Computed values

Task: estimate the MS2 result for SnSiO4 [Cmmm].
Answer: volume per atom 9.9 Å^3/atom